First-principles data

HfTiB2 (Pmc21) by DFT (PBEsol) => formation energy -0.82 eV atom⁻¹